Sc4AsSe4 in I4/m, (001) surface, 8.1 Å film; DFT (PBEsol); electron work function: 3.89 eV